{"compound": "SrMgAsI", "space_group": "R-3m, #166", "method": "r2SCAN+D3(BJ)", "computed E_gap [eV]": 2.17}
{"compound": "trigonal selenium", "system": "+1.12% shear strain between [0001] and [1-100]", "method": "rev-vdW-DF2", "remark": "doubtful: two programs disagree under rev-vdW-DF2", "computed E_gap [eV]": 0.59, "expt.": "unstrained Se (gray, helical chains, P3121): band gap 1.84 eV"}
{"compound": "SrMgPd2", "space_group": "R-3m", "method": "r2SCAN meta-GGA", "computed E_gap [eV]": 0.00}
{"compound": "CoPdNi4", "space_group": "P3m1, #156", "system": "+2.4% uniaxial strain along [11-20], other dimensions held", "method": "SCAN+rVV10", "computed E_gap [eV]": 0.00}
{"compound": "Sc8LiMg3", "space_group": "Cm, #8", "method": "r2SCAN meta-GGA", "computed E_gap [eV]": 0.00}
{"compound": "Ti2Zr2BiSb", "space_group": "Cmcm, #63", "method": "DFT-LDA", "computed E_gap [eV]": 0.00}
{"compound": "Cu3ZnAl2", "space_group": "P4/mmm", "method": "HISS", "computed E_gap [eV]": 0.00}
{"compound": "K4TeSe", "space_group": "P4/mmm", "system": "on the lattice of Rb4TeSe", "method": "HSE06 hybrid DFT", "computed E_gap [eV]": 2.53}
{"compound": "L12 Fe3Pt", "system": "+1.5% biaxial strain in the (111) plane", "method": "DFT (PBEsol)", "computed E_gap [eV]": 0.00}
{"compound": "Cs2Li2SeTe", "space_group": "P4mm, #99", "method": "SCAN0", "computed E_gap [eV]": 4.03}
{"compound": "CuAl3P2Se2", "space_group": "P-4m2", "method": "DFT-LDA", "computed E_gap [eV]": 0.88}
{"compound": "Ag2CuSiSSe3", "space_group": "Cm, #8", "system": "on the lattice of Ag2CdSiSSe3", "method": "r2SCAN+SOC", "computed E_gap [eV]": 0.00}
{"compound": "TiSnTe", "space_group": "P4/nmm, #129", "system": "on the lattice of ZrSnTe", "method": "PBEsol+DMFT", "computed E_gap [eV]": 0.00}
{"compound": "ordered In0.25Ga0.75As", "space_group": "Amm2, #38", "method": "HSE06 hybrid DFT", "computed E_gap [eV]": 0.85, "expt.": "In0.25Ga0.75As (alloy, F-43m): band gap 1.18 eV (film, strained on GaAs, optical measurement)"}
{"compound": "Lu2TaNbSe8", "space_group": "C2, #5", "method": "rev-vdW-DF2", "computed E_gap [eV]": 0.00}
{"compound": "Mg3Cd2ZnTe6", "space_group": "P3m1, #156", "method": "HSE06 hybrid DFT", "computed E_gap [eV]": 1.95}